Relaxed structures from a DFT study of O on C's site next to Sn on C's site in C (Fd-3m)

They can include metastable forms, forms that only their symmetry keeps from distorting, and reference structures, such as a clean host or a free molecule. Many lattices were held, and may come from another functional. Learned potentials proposed many of the starting structures, and made any amorphous part.

A supercell with the defect (214 C, 1 O and 1 Sn atoms, charge +1, net moment 1 μB), relaxed in HSE06:
216
Lattice="0 0 10.6793 0 -10.6793 0 10.6793 0 0" pbc="T T T"
C 0.436 -10.245 0.444
C 4.011 -10.243 0.441
C 7.571 -10.236 0.444
C 2.214 -8.5 0.434
C 5.813 -8.49 0.439
C 9.32 -8.478 0.442
C 4.055 -6.852 0.398
C 0.387 -6.742 0.425
C 7.562 -6.677 0.444
C 9.337 -4.898 0.448
C 7.569 -3.111 0.448
C 4.086 -3.026 0.418
C 2.227 -1.324 0.447
C 5.818 -1.304 0.442
C 9.328 -1.321 0.45
Sn 2.311 -4.891 0.531
C 5.787 -4.889 0.456
C 0.403 -3.07 0.476
C 3.115 -9.368 1.334
C 6.688 -9.358 1.335
C 10.216 -9.363 1.335
C 1.295 -7.636 1.326
C 4.938 -7.633 1.325
C 8.447 -7.57 1.335
C 6.674 -5.783 1.335
C 10.219 -5.789 1.337
C 8.451 -4.003 1.34
C 4.933 -3.944 1.336
C 3.119 -2.194 1.339
C 6.697 -2.202 1.337
C 10.199 -2.19 1.343
C 1.329 -0.443 1.34
C 4.906 -0.438 1.336
C 8.45 -0.438 1.337
O 3.207 -6.282 1.427
C 1.158 -3.817 1.557
C 2.221 -10.243 2.231
C 5.793 -10.236 2.229
C 9.334 -10.236 2.23
C 0.419 -8.49 2.229
C 4.01 -8.492 2.23
C 7.561 -8.454 2.226
C 5.778 -6.668 2.214
C 9.336 -6.678 2.228
C 7.563 -4.893 2.229
C 5.821 -3.074 2.232
C 9.329 -3.109 2.238
C 0.433 -1.315 2.24
C 4.012 -1.32 2.232
C 7.573 -1.324 2.231
C 2.178 -6.852 2.274
C 0.384 -4.873 2.289
C 2.198 -3.025 2.306
C 4.148 -4.676 2.367
C 1.326 -9.362 3.124
C 4.901 -9.356 3.121
C 8.45 -9.341 3.117
C 6.667 -7.561 3.113
C 10.228 -7.572 3.114
C 1.345 -5.784 3.11
C 4.896 -5.754 3.116
C 8.447 -5.785 3.121
C 6.685 -3.994 3.121
C 4.905 -2.203 3.125
C 8.451 -2.218 3.124
C 3.116 -0.438 3.126
C 6.68 -0.44 3.119
C 10.224 -0.438 3.124
C 3.105 -7.633 3.158
C 10.19 -4.005 3.165
C 3.116 -3.944 3.153
C 1.328 -2.166 3.17
C 0.437 -10.237 4.015
C 4.009 -10.236 4.013
C 7.565 -10.23 4.008
C 2.22 -8.49 4.033
C 5.783 -8.452 4.003
C 9.339 -8.455 4.007
C 0.447 -6.687 4.004
C 3.994 -6.668 3.998
C 7.559 -6.674 4.005
C 2.236 -4.889 4.006
C 5.8 -4.887 4.02
C 9.322 -4.893 4.03
C 0.435 -3.103 4.029
C 4.012 -3.074 4.04
C 7.568 -3.109 4.013
C 2.222 -1.304 4.038
C 5.792 -1.324 4.012
C 9.342 -1.332 4.013
C 3.115 -9.358 4.908
C 6.675 -9.341 4.895
C 10.229 -9.345 4.897
C 1.333 -7.575 4.9
C 4.893 -7.561 4.887
C 8.45 -7.565 4.893
C 3.115 -5.783 4.894
C 6.679 -5.782 4.899
C 10.232 -5.786 4.897
C 1.333 -4.002 4.899
C 4.901 -3.994 4.905
C 8.448 -4.004 4.909
C 3.117 -2.202 4.917
C 6.678 -2.22 4.898
C 10.229 -2.22 4.909
C 1.332 -0.434 4.913
C 4.9 -0.44 4.9
C 8.454 -0.443 4.898
C 2.224 -10.236 5.791
C 5.788 -10.23 5.785
C 9.343 -10.235 5.787
C 0.44 -8.461 5.785
C 4.006 -8.454 5.78
C 7.564 -8.454 5.783
C 2.224 -6.677 5.782
C 5.785 -6.674 5.779
C 9.341 -6.679 5.781
C 0.445 -4.897 5.785
C 4.009 -4.893 5.783
C 7.566 -4.893 5.785
C 2.228 -3.111 5.789
C 5.794 -3.109 5.788
C 9.343 -3.113 5.792
C 0.443 -1.334 5.793
C 4.011 -1.324 5.793
C 7.568 -1.333 5.788
C 1.333 -9.356 6.667
C 4.897 -9.341 6.67
C 8.453 -9.346 6.673
C 3.115 -7.57 6.667
C 6.673 -7.565 6.67
C 10.228 -7.571 6.668
C 1.333 -5.789 6.669
C 4.901 -5.785 6.667
C 8.448 -5.786 6.668
C 3.12 -4.003 6.671
C 6.689 -4.004 6.668
C 10.234 -4.007 6.675
C 1.336 -2.225 6.676
C 4.904 -2.218 6.671
C 8.458 -2.224 6.678
C 3.118 -0.438 6.67
C 6.678 -0.443 6.674
C 10.233 -0.448 6.678
C 2.223 -8.478 7.54
C 0.438 -6.686 7.549
C 5.81 -4.894 7.542
C 4.018 -3.109 7.549
C 2.23 -1.322 7.548
C 0.443 -10.241 7.562
C 4.01 -10.236 7.554
C 7.567 -10.235 7.563
C 5.787 -8.455 7.559
C 9.341 -8.46 7.561
C 4.008 -6.678 7.556
C 7.562 -6.679 7.561
C 2.228 -4.898 7.557
C 9.332 -4.9 7.551
C 0.449 -3.119 7.568
C 7.573 -3.113 7.563
C 5.793 -1.332 7.562
C 9.348 -1.338 7.567
C 3.115 -9.363 8.436
C 10.229 -9.356 8.449
C 6.677 -9.345 8.449
C 1.332 -7.61 8.411
C 4.894 -7.572 8.447
C 8.448 -7.571 8.448
C 3.117 -5.789 8.439
C 10.206 -5.791 8.426
C 4.945 -4.005 8.41
C 3.123 -2.191 8.419
C 6.689 -2.22 8.449
C 1.335 -0.45 8.449
C 4.904 -0.438 8.444
C 6.677 -5.786 8.452
C 1.345 -4.013 8.451
C 8.455 -4.007 8.454
C 10.238 -2.231 8.458
C 8.458 -0.448 8.453
C 2.224 -10.245 9.335
C 5.795 -10.237 9.336
C 9.342 -10.241 9.342
C 0.434 -8.478 9.334
C 4.01 -8.49 9.318
C 7.565 -8.461 9.339
C 2.205 -6.742 9.286
C 5.785 -6.687 9.346
C 9.329 -6.686 9.337
C 0.411 -4.925 9.311
C 4.069 -4.873 9.283
C 7.565 -4.897 9.344
C 2.257 -3.07 9.302
C 5.809 -3.103 9.334
C 9.348 -3.119 9.348
C 0.447 -1.339 9.346
C 4.02 -1.315 9.332
C 7.573 -1.334 9.342
C 1.189 -5.973 10.088
C 3.337 -3.817 10.057
C 1.325 -9.369 10.224
C 4.904 -9.362 10.225
C 8.447 -9.356 10.233
C 3.107 -7.636 10.194
C 6.681 -7.575 10.232
C 10.191 -7.61 10.231
C 4.89 -5.784 10.244
C 8.449 -5.789 10.232
C 6.679 -4.002 10.233
C 10.231 -4.013 10.244
C 1.343 -2.218 10.242
C 4.95 -2.166 10.228
C 8.456 -2.225 10.235
C 10.23 -0.45 10.234
C 3.12 -0.443 10.228
C 6.693 -0.434 10.231
